Computed values

CaMg2H6 (P4/mmm) by HSE06 -> calculated band gap 3.46 eV
Cd2 Hg4 S1 Te5 (P3m1), +1.5% uniaxial strain along [1-100] by Stillinger-Weber (force field) -> volume 32.3 Å³ per atom
Al1 Ga1 Y1 (P-6m2) by LDA (remark: doubtful: it relaxed to a cell whose proportions differ from the given one's by over 8%) -> heat of formation -0.65 eV atom⁻¹
Al8 Ni1 Sc2 (P4/mmm) by r²SCAN -> density 3.350 g/cc, average nearest-neighbor distance 2.673 Å, unit cell dimension a 4.113 Å, lattice parameter c 10.68 Å, mean distance between the scandium site and the 12 closest atoms 2.887 Å
S1 Sc2 (P6_3/mmc), on the lattice of Sc2Se by r²SCAN -> calculated band gap 0.00 eV
Ta5Rh (P4/mmm) by PET-OMat-S (machine-learned potential) -> B0 200 GPa
Mg2 O6 Ti1 Zr1 (C2/m) by r²SCAN (remark: doubtful) -> electron effective mass 1.01 m_e
Al2PAs (P-4m2), -3% biaxial strain in the (110) plane by r²SCAN -> calculated band gap 1.53 eV
thallium bismuth selenide (R3m) by r²SCAN (remark: without LO-TO splitting) -> highest optical phonon frequency at Γ 152 cm⁻¹
Be1 S2 Zn1 (Pmc2_1) by GLLB-SC -> calculated band gap 4.93 eV
1T-vanadium disulfide (P-3m1) by r²SCAN+D3(BJ) -> volume 17.4 Å³ per atom
In1 P1 S2 Se2 (P1) by r²SCAN -> electron effective mass 1.04 m_e
Li2 Na2 O4 Sn1 (C2/m), -1.5% uniaxial strain along [100] by SevenNet-0 (machine-learned potential) -> volume 12.3 Å³ per atom
AuRhSe2 (R-3m) by MGGAC -> direction-averaged hole mass mh (harmonic mean) 0.863 m_e
Cu3 Mg2 S4 Te1 (R3m), +3% uniaxial strain along [0001], other dimensions held by PET-OMat-S (machine-learned potential) -> E(ε) − E(0) 5.574 meV atom⁻¹, uniaxial stress (tension positive) 2.660 GPa
Y4SbS3 (Cmmm) by HSE06 (remark: without LO-TO splitting) -> highest optical phonon frequency at Γ 315 cm⁻¹
Ba2 Nb2 O7 (C2/m), at 16 GPa by LDA -> volume 12.5 Å³ per atom
magnesium orthotitanate (Pbam) by HSE06 -> calculated band gap 4.26 eV
Al6 As1 N2 P2 Sb1 (P1) by r²SCAN -> lowest zone-centre optic mode frequency (negative when imaginary) 91.69 cm⁻¹
Ti3FeRh2 (P4/mmm) by PBEsol -> volume 13.8 Å³ per atom
Ag2AlGaSe2Te2 (C2) by LDA (remark: doubtful: it includes the strain energy of another functional's geometry) -> heat of formation -0.33 eV atom⁻¹
Bi1 Ca2 Sb2 (Immm), +2.4% biaxial strain in the (100) plane, other dimensions held by PET-MAD-S 1.6 (machine-learned potential) (remark: without LO-TO splitting) -> highest optical phonon frequency at Γ 159 cm⁻¹
Br2 Fr2 K2 O1 (I4/mmm) by HSE06 -> volume 37.9 Å³ per atom
Cu1 Hf1 In1 Pd1 (F-43m), +1.5% biaxial strain in the (110) plane by HSE06 -> lowest zone-centre optic mode frequency (negative when imaginary) 99.30 cm⁻¹